With DFT (r2SCAN), we obtain for an O atom (bonded to 2 Ga and 1 Zn; 3.73 Å from the defect) at interstitial H (charge -1; as a hydroxyl; nearest metals Ga at 2.5 Å, In at 2.8 Å, Zn at 3.1 Å, Ga at 3.2 Å and Zn at 5.4 Å) in low-density amorphous InGaZnO$_{4}$ (5.24 g/cm³) (remark: not checked against measurements; a learned potential made the glass; it may ionize in a larger cell; metals trap two of the electrons, and in HSE06 such forms are almost never as stable as charge +1; includes a lasting rearrangement of the glass; without the cell's charged background, about 0.2 eV higher per unit of positive charge; with the core hole its sign may differ) an O 1s XPS binding energy shift (initial-state approximation) referenced to the mean of all O sites in the defect-free film of 0.34 eV and a change in the atom's initial-state O 1s binding energy on introducing the defect of -0.08 eV.

Calculations on a-ZrO$_{2}$ sandwiched between two TiN(001) electrodes (interface 1) with DFT (r2SCAN) (remark: one small model of the interface; the same calculation in HSE06 failed its lab check on electron barriers) yield a hole Schottky barrier height at the metal/oxide interface of 3.25 eV.

With DFT (r2SCAN), we obtain for wurtzite-structure AlN with 8.33% of its cation sites occupied by Lu ((0001) film at +2% biaxial strain, one quasi-random Al44Lu4N48 cell, uniform polarization reversal through the layered hexagonal structure) (remark: the same calculation in r2SCAN+rVV10 missed its lab check; real films switch at far lower fields) an intrinsic switching field from the maximum slope of the energy path, forward of 27.4 MV/cm and a backward intrinsic coercive field (maximum-slope estimate from the switching path) of 27.4 MV/cm.

Calculations on an isolated Li⁰–Ar⁰ atom pair (lowest electronic state found, head-on collision, by centre-of-mass energy) with scalar-relativistic CCSD(T) (remark: not checked against measurements) yield a distance of closest approach at 1 eV of 1.820 Å, a distance of closest approach at 3 eV of 1.541 Å, a distance of closest approach at 10 eV of 1.246 Å, a distance of closest approach at 30 eV of 0.960 Å, a distance of closest approach at 100 eV of 0.624 Å and a distance of closest approach at 300 eV of 0.4127 Å.

With PBEsol + Boltzmann transport with a constant relaxation time, we obtain for hexagonal SrCuP [P6$_{3}$/mmc] (r2SCAN structure) (remark: the same calculation in r2SCAN missed its lab check on Hall coefficients for a constant mean free path; it has a gap, or nearly one, in some functional, so may be no metal; the mean Hall coefficient's sign depends on the scattering that is assumed; so anisotropic that a polycrystal's value can lie far from the mean) a low-field ordinary Hall constant at 295 K for a field applied along the a direction (positive if hole-like) of 47.9 ×10⁻¹⁰ m³/C, a R$_{H}$ (ordinary, B → 0, B ∥ c, T = 295 K, negative if electron-like) of 135 ×10⁻¹⁰ m³/C and an orientation-averaged normal Hall coefficient at 295 K (low field, negative for n-type conduction) of 77.1 ×10⁻¹⁰ m³/C.

With DFT (r2SCAN), we obtain for an O atom (bonded to 1 In and 2 Zn at 1.91 to 2.09 Å) in amorphous InZnO_x (In/Zn = 1/1) (defect-free, quenched sample 2) (remark: such values missed their lab check; a learned potential made the glass) a C_Q(¹⁷O) of 3.06 MHz and an asymmetry parameter η of the electric field gradient tensor of 0.50.

With scalar-relativistic ωB97M-V, we obtain for an isolated Ni⁰–Ru⁰ atom pair (lowest electronic state found, relative to the separate atoms) (remark: not checked against measurements) an interatomic potential energy U(r) at r = 0.7 Å of 550.8 eV, an interatomic potential energy U(r) at r = 0.8 Å of 312.4 eV, an interatomic potential energy U(r) at r = 0.9 Å of 184.3 eV, an interatomic potential energy U(r) at r = 1 Å of 110.9 eV, an interatomic potential energy U(r) at r = 1.1 Å of 66.91 eV and an interatomic potential energy U(r) at r = 1.2 Å of 40.08 eV.

Calculations on the attack of the F⁻ ion on SiH(SiH$_{3}$)$_{2}$–Cl (a cluster mimicking halogen-etched silicon) with Si–Cl bond cleavage under aqueous conditions (3 further explicit waters, etchant at 1 mol/L, an alternative to the lowest path found, associative path) with ωB97M-V/C-PCM//B3LYP-D4 (remark: this method missed its lab check; rough, as a constrained structure stands in for a saddle) yield an activation free energy at 25 °C (largest rise from the reactants or any earlier minimum) of 37.3 kJ/mol.

Calculations on $\mathrm{Ti_{Hf}}$ in hafnon (HfSiO$_{4}$) (charge 0, atom: O with 1 Si at 1.63 Å, 1 Ti at 2.04 Å and 1 Hf at 2.29 Å, 2.0 Å from the defect) with PBEsol ΔSCF on r2SCAN geometries (remark: such values missed their lab check) yield an O 1s core-level binding energy shift from the defect-free crystal of -0.15 eV.

With CCSD(T)//ωB97X-D3(BJ), we obtain for the gas-phase ion-pair formation e⁻ + EtCpH → EtCp⁺ + H⁻ + e⁻ (parent molecule: 1-ethylcyclopentadiene) (remark: not checked against measurements; a ground state's spin is unsure) a 0 K thermochemical threshold energy of 10.75 eV.

Calculations on N occupying the oxygen site in amorphous 2:1:3 In-Ga-Zn oxide (at an O site originally bonded to Ga at 1.89 Å, In at 2.09 Å, In at 2.19 Å) with hybrid DFT (HSE06) (remark: a learned potential made the glass; not checked against measurements, and a related check on crystals missed; a single hole may be bound too weakly; one site in one model; may include the glass's own relaxation) yield a (+1/0) thermodynamic transition level below the conduction band edge of 0.32 eV, a (0/-1) thermodynamic transition level below the conduction band edge of 0.29 eV, a (+1/0) thermodynamic transition level above the valence band edge of 1.79 eV and a (0/-1) thermodynamic transition level above the valence band edge of 1.82 eV.

With DFT (r2SCAN), we obtain for a nearest-neighbor $\mathrm{V_{Ge}}$–$\mathrm{P_{Ge}}$ pair in Ge (at the measured lattice, charge -3, atom: P with 3 Ge at 2.38 to 2.39 Å, part of the defect) a P Bader charge q (ground state) of -0.52 e.

Calculations on the reaction SiI2OH* → SiI2* + OH* on Si-terminated tetragonal MoSi2(112) with rev-vdW-DF2 (remark: not checked against measurements; a pose with a barely broken bond is lower) yield a reaction energy with each species adsorbed separately of -0.18 eV.

With rev-vdW-DF2, we obtain for substitutional Cl at the Ti site 4.7 Å below the Si-terminated C54-TiSi$_{2}$(111) surface (axes a < b < c, Cl relaxes off the site) (remark: this method missed its lab check on pure metals; the clean surface is partly reconstructed) a substitutional formation energy E$_{f}$ (μ_Cl from gaseous HCl minus 1/2 H$_{2}$, μ_Ti from bulk solid Ti) of 5.50 eV.

With RPBE//rev-vdW-DF2, we obtain for *CH$_{3}$N(CH$_{3}$)CH$_{2}$CHN(CH$_{2}$)CH$_{2}$ → *CH$_{2}$CHN(CH$_{2}$)CH$_{2}$ + *N(CH$_{3}$)$_{2}$ on the Si-terminated (111) facet of NiSi$_{2}$ an intrinsic activation energy of the surface step, from the adsorbed reactant of 1.16 eV.

Calculations on the reaction Ru(dmpd)2 → Ru(dmpd)* + dmpd* (Ru(dmpd)2 = bis(2,4-dimethylpentadienyl)ruthenium) on amorphous MoO3 with 4.1 OH per nm² (a model of molybdenum's native oxide) (1.46 nm² cell, gas at 10 Pa) with transition-state theory on r2SCAN+rVV10 (remark: this method missed its lab check on sticking probabilities; a structure isn't fully relaxed; from a constrained structure, not a true saddle; includes a surface proton's move; its electronic state is in doubt; one patch of a glass that a learned potential made; the product can fall back, so it assumes a further step that takes 1 s; with estimated vibrations) yield a common logarithm of the net per-site reaction rate in s⁻¹ at 150 °C, competition from other reactions ignored of -19.8, a common logarithm of the net per-site reaction rate in s⁻¹ at 250 °C, competition from other reactions ignored of -18.8, a common logarithm of the net per-site reaction rate in s⁻¹ at 350 °C, competition from other reactions ignored of -18.7 and a common logarithm of the net per-site reaction rate in s⁻¹ at 450 °C, competition from other reactions ignored of -18.6.